Computed values

crystal; case; method; remark; H_rel (298 K, separated reactants as zero) [kJ/mol]
product complex of the gas-phase ligand exchange Ru(CH2CHCH2)2(cod) + BH3 → RuH(CH2CHCH2)(cod) + BH2CH2CHCH2; "singlet; cod: 1,5-cyclooctadiene"; ωB97M-V//ωB97X-D3(BJ); not checked against measurements; -100.1
an intermediate of the gas-phase protolysis TaI5 + (CH3)2NNH2 → Ta(CH3N(CH3)NH)I4 + HI; singlet, whose only reacting bonds are the old H-N and the new Ta-N; r2SCAN-D4//ωB97X-D3(BJ); not checked against measurements; -43.1